{"formula": "ordered HfSe₁.₂₅S₀.₇₅", "sg": "Pm", "case": "ordered, space group Pm, 33% unlike pairs", "xc": "PET-OMAD-S+D3(BJ) (machine-learned potential)", "energy relative to the Pm order with 54% unlike pairs [meV/atom]": -2.942}
{"formula": "Ni₆PtPd₃", "sg": "Pm", "case": "ordered, space group Pm, 18% unlike pairs", "xc": "HSE", "remark": "doubtful: it includes the strain energy of another functional's geometry", "energy relative to the Pm order with 54% unlike pairs [meV/atom]": -7.112}